r2SCAN + spin-orbit coupling predicts that electron carriers in Rh$_3$InSnSe$_2$ (No. 166) (remark: The undoped crystal's own electrons and holes change the coefficient by 10 μV/K or more up to 10²¹ per cm³ at 300 K, up to 10²¹ at 600 K and up to 10²¹ at 900 K, and the second set's often at heavier doping and lower temperature too. Those values hang on the overlap, and on giving electrons and holes the same relaxation time. r2SCAN can close a real gap. HSE06 gives these bands no gap) has a thermoelectric power at 900 K and a carrier density of 1e+18 cm⁻³ of -8 uV/K, a thermoelectric power at 900 K and a carrier density of 1e+19 cm⁻³ of -9 uV/K, a thermoelectric power at 900 K and a carrier density of 1e+20 cm⁻³ of -12 uV/K and a thermoelectric power at 900 K and a carrier density of 1e+21 cm⁻³ of -37 uV/K.
r2SCAN predicts that Sr$_2$Cu(PO$_4$)$_2$ (No. 12) (at 300 K) has a grain-interior phonon thermal conductivity parallel to a at 100 nm grain size of 2.4 W/m·K, a b-axis lattice thermal conductivity of a single 100 nm grain of 3.0 W/m·K and a single-grain lattice thermal conductivity κ$_l$ (c axis, 100 nm grain) of 2.1 W/m·K.